With HSE06+D3, we obtain for TeAsBr [C2/m] a theoretical Eg^dir of 1.430 eV, a VRH shear modulus G of 6.94 GPa, a modulus of elasticity (Hill average) of 18.51 GPa and a Poisson's ratio (Voigt–Reuss–Hill average) of 0.335. Calculations on PbLa2I2 [R-3m] (under biaxial strain of +1% in the (001) plane, other dimensions fixed) with DFT-LDA yield a theoretical Eg^dir of 0.488 eV. Calculations on SnTi2PbO6 [Fm-3m] (under 8 GPa pressure) with HSE06 hybrid DFT yield a theoretical Eg^dir of 2.196 eV. With HSE06 hybrid DFT, we obtain for chromium(VI) fluoride [R-3] ((11-20) in-plane biaxial strain of +1.5%) a theoretical Eg^dir of 3.457 eV. With DFT (PBEsol), we obtain for CaSrO4 [C2] a theoretical Eg^dir of 3.370 eV. With DFT (PBEsol), we obtain for Ti2Al2O7 [C2/c] a theoretical Eg^dir of 3.703 eV. With DD-PBE0, we obtain for C4H2N10O7 [Pc] (at 6 GPa) a theoretical Eg^dir of 4.049 eV. Calculations on Pb2Be2KRb3 [Pm] with HSE06 hybrid DFT yield a theoretical Eg^dir of 0.693 eV. With HSE06 hybrid DFT, we obtain for Y3AsS3 [Cm] (lattice parameters set to In3AsS3 values) a theoretical Eg^dir of 2.393 eV and a median optical transition energy of 6.060 eV. Calculations on CdZnSr4Si4O2S12 [P-4] (+3% [100] uniaxial strain) with HSE06 hybrid DFT yield a theoretical Eg^dir of 4.393 eV, a mh* (harmonic average over directions) of 1.809 mₑ, a strain energy per atom of 4.100 meV/atom and a uniaxial normal stress (compression negative) of 1.903 GPa. With HSE12, we obtain for CdZn2STe2 [C222] (+1% biaxial strain in the (001) plane) a theoretical Eg^dir of 1.111 eV. With HSE06 hybrid DFT, we obtain for AuCa2O2I [R-3m] ((10-10) in-plane biaxial strain of +0.75%) a theoretical Eg^dir of 3.715 eV and a median optical transition energy of 7.814 eV.